1. Rb5Ni2Au3O10 (P1): r2SCAN+U density 4.92 g/cm³, energy above competing phases 42 meV/atom